Calculated properties

formula  space group  functional  result
RbMgAs  P4/nmm  DFT (r2SCAN)  atomic volume 28.7 Å³/atom
Rb₂MnCl₅  P4/mmm  r2SCAN+U+rVV10  max. atomic moment 3.76 Bohr magnetons; μ0M 0.00 T; magnetic energy difference ΔE = E_other − EFM (lowest-energy other order) -59 meV per magnetic atom